Ga5Al3Se5S3 [P3m1] (at 1.5 GPa) was studied in r2SCAN+D3(BJ), where its change in volume equals -4.164 %.
Sc3IrRhPb [P4mm, No. 99] was studied in vdW-DF-cx, where its density of states within about 0.4 eV of the Fermi level equals 0.573 states/eV per atom.
SnGeO3 [Cmcm, No. 63] was studied in PBEsol+D3(BJ) (remark: doubtful: it includes the strain energy of another functional's geometry), where its formation energy equals -1.53 eV per atom.
Ba4Ga6O12S [I-43m, No. 217] was studied in AM05, where its electron effective mass equals 0.43 electron masses.
FeGa4 [P4/mmm, No. 123] was studied in DFT (r2SCAN) (remark: doubtful), where its volume equals 17.0 Å³ per atom.
Within r2SCAN+SOC, Fe2Au6Cu [C2/m] is found to have a density of states within about 0.2 eV of the Fermi level of 0.573 states/eV per atom, a largest spin moment on one atom of 3.291 μB and a largest orbital moment on one atom, in size of 0.027 μB.
Within BEEF-vdW, ordered Mg0.5Hg0.5O [Pmmn, No. 59] is found to have a volume of 13.2 Å³ per atom.
Within PBE0@PBE, Hg3Mg5S7Se [P3m1, No. 156] (+1% (0001) biaxial strain) is found to have a calculated band gap of 2.19 eV.